{"formula": "Ga₃Ti₄Y₄Ge", "sg": "I4mm", "xc": "HSE06 hybrid DFT", "theoretical E_gap [eV]": 0.00}